Computed values

* Ge dangling bond (backed by two Si and one Ge) with N in place of the Ge near the interface of SiO2 on relaxed Si0.25Ge0.75(001), z = 0.9 Å into Si0.25Ge0.75, with z = 0 at interface 1: HSE06 hybrid DFT (remark: one site in one model; this method missed its lab check) isotropic Ge-73 hyperfine coupling of the atom with the most spin (charge state -1) -249.2 MHz
* regular Si–Si bond carrying 2 additional F atoms, near the SiO2/Si-strained Si0.75Ge0.25(001) interface, z = 1.5 Å into Si0.75Ge0.25, with z = 0 at interface 1: HSE06 hybrid DFT (remark: one site in one model; this method missed its lab check) isotropic Ge-73 hyperfine coupling of the atom with the most spin (charge state +1) -104.9 MHz